a CuInP2S6-type monolayer of CuGaP2S6 in its polar form, the polar form is taken with its dipole pointing up, doped by two symmetric gates, carriers at 300 K, atoms held fixed, steps are vacuum above minus below, each extrapolated to the plane midway between the outermost atoms / DFT-PBEsol (remark: not checked against measurements) / ΔV at nh = 10×10¹³ cm⁻² 463.3 mV / ΔV at nh = 3×10¹³ cm⁻² 451.5 mV / ΔV at nh = 1×10¹³ cm⁻² 444.9 mV / potential step at zero carrier density 439.4 mV / electrostatic potential step at ne = 1×10¹³ cm⁻² 429.4 mV / electrostatic potential step at ne = 3×10¹³ cm⁻² 410.1 mV